Q: What does HSE06 give for the (10-10) surface of Ba2Ag in P-3m1 (8.2 Å film) (remark: doubtful: it includes the strain energy of another functional's geometry)?
A: The surface energy γ is 0.37 J/m².

Q: What does PBEsol give for the (110) facet of MoSi$_{2}$W in P4mm (13.4 Å film)?
A: The surface energy γ is 2.49 J/m².

Task: estimate the HSE06 result for the (001) facet of dilithium oxide in P4$_{2}$/mnm (10.7 Å film).
Answer: surface energy γ 1.24 J/m²

Q: What does r²SCAN give for the (010) surface of CaBi2O4 in Fdd2 (6.0 Å film) (remark: doubtful: it includes the strain energy of another functional's geometry)?
A: The surface energy γ is 0.51 J/m².

Task: estimate the MEAM (force field) result for the (101) surface of Fe8N in I4/mmm (12.4 Å film).
Answer: surface energy γ 2.00 J/m²

Task: estimate the EAM (force field) result for the (110) facet of Ag$_{3}$Zr$_{2}$ in I4/mmm (4.7 Å film).
Answer: surface energy γ 1.20 J/m²

Q: What does r²SCAN+rVV10 give for the (110) facet of MoNb$_{2}$Ni in P4/mmm (6.8 Å film)?
A: The surface energy γ is 2.69 J/m².

Q: What does PET-OMAD-S (machine-learned potential) give for the (001) surface of KAs in P212121 (5.8 Å film)?
A: The surface energy γ is 0.21 J/m².

Q: What does HSE06 give for the (11$\bar{2}$0) facet of lead monoselenide in P6$_{3}$/mmc (8.4 Å film) (remark: doubtful: it includes the strain energy of another functional's geometry)?
A: The surface energy γ is 0.26 J/m².

Q: What does HSE06 give for the (001) facet of In$_{2}$Zr in I4$_{1}$/amd (20.3 Å film) (remark: doubtful: it includes the strain energy of another functional's geometry)?
A: The surface energy γ is 1.13 J/m².

Task: estimate the LDA result for the (11$\bar{2}$0) facet of vanadium aluminium carbide in R3m (8.6 Å film) (remark: doubtful: it includes the strain energy of another functional's geometry).
Answer: surface energy γ 3.25 J/m²

Task: estimate the r²SCAN result for the (11$\bar{2}$0) facet of H$_{2}$SSeY$_{2}$ in P$\bar{3}$m1 (3.8 Å film).
Answer: surface energy γ 0.80 J/m²

Task: estimate the vdW-DF-cx result for the (110) facet of AuNi$_{3}$Zn$_{2}$ in P4/mmm (7.9 Å film) (remark: doubtful: it includes the strain energy of another functional's geometry).
Answer: surface energy γ 2.11 J/m²

Q: What does optB88-vdW give for the (11$\bar{2}$0) facet of AlLuMgO$_{4}$ in R3m (8.4 Å film) (remark: doubtful: it includes the strain energy of another functional's geometry)?
A: The surface energy γ is 1.47 J/m².

Task: estimate the vdW-DF3-opt2 result for the (110) surface of LaNi3Zn2 in Cmcm (18.4 Å film) (remark: doubtful: it includes the strain energy of another functional's geometry).
Answer: surface energy γ 1.45 J/m²

Task: estimate the WC result for the (100) surface of NbPd4 in I4/m (12.5 Å film) (remark: doubtful: it includes the strain energy of another functional's geometry).
Answer: surface energy γ 2.36 J/m²

Q: What does BLYP give for the (110) facet of AlPdRhZn in P4mm (4.3 Å film) (remark: doubtful: it includes the strain energy of another functional's geometry)?
A: The surface energy γ is 1.10 J/m².

Q: What does PBEsol give for the (110) facet of AsMnMo in F$\bar{4}$3m (11.9 Å film) (remark: doubtful)?
A: The surface energy γ is 2.40 J/m².

Q: What does vdW-DF3-opt1 give for the (101) surface of HfV2Ga4 in I4/mmm (12.0 Å film) (remark: doubtful: it includes the strain energy of another functional's geometry)?
A: The surface energy γ is 1.74 J/m².

Task: estimate the r²SCAN result for the (110) surface of CoGaGe in F-43m (9.8 Å film).
Answer: surface energy γ 1.31 J/m²

Task: estimate the optB88-vdW result for the (0001) facet of Ni$_{3}$Ta in R$\bar{3}$m (6.4 Å film) (remark: doubtful: it includes the strain energy of another functional's geometry).
Answer: surface energy γ 2.61 J/m²

Q: What does PET-MAD-S 1.6 (machine-learned potential) give for the (001) facet of AgZn$_{4}$ in Immm (13.6 Å film)?
A: The surface energy γ is 1.19 J/m².

Q: What does r²SCAN-L give for the (110) facet of GaLa$_{2}$Ni$_{2}$ in Cmmm (11.3 Å film) (remark: doubtful: it includes the strain energy of another functional's geometry)?
A: The surface energy γ is 1.16 J/m².

Task: estimate the HISS result for the (10$\bar{1}$0) facet of AgCu$_{2}$Sb$_{2}$Sr in P$\bar{3}$m1 (3.8 Å film) (remark: doubtful: it includes the strain energy of another functional's geometry).
Answer: surface energy γ 0.76 J/m²

Q: What does HSE06 give for the (010) surface of CdHgS2 in Pmc21 (7.2 Å film)?
A: The surface energy γ is 0.19 J/m².

Q: What does HSE06 give for the (110) facet of AsPdRu in F$\bar{4}$3m (6.1 Å film) (remark: doubtful: it includes the strain energy of another functional's geometry)?
A: The surface energy γ is 1.45 J/m².

Task: estimate the PBEsol result for the (101) surface of Ca2LaZn3 in P4/mmm (10.3 Å film).
Answer: surface energy γ 1.01 J/m²

Q: What does r²SCAN give for the (10$\bar{1}$0) facet of AgScSn in P6$_{3}$mc (15.8 Å film)?
A: The surface energy γ is 1.36 J/m².

Task: estimate the PBEsol result for the (100) surface of NiAl2 in I4/mmm (4.0 Å film).
Answer: surface energy γ 1.62 J/m²

Q: What does vdW-DF2 give for the (11-20) surface of Ti2PBi in P63/mmc (7.3 Å film) (remark: doubtful: it includes the strain energy of another functional's geometry)?
A: The surface energy γ is 1.09 J/m².

Q: What does r²SCAN+rVV10 give for the (010) facet of Hf$_{2}$NiSi$_{2}$ in C2/m (5.8 Å film)?
A: The surface energy γ is 2.78 J/m².

Q: What does HSE06 give for the (100) surface of Pd2PtGe2 in Cmc21 (7.6 Å film) (remark: doubtful: it includes the strain energy of another functional's geometry)?
A: The surface energy γ is 1.20 J/m².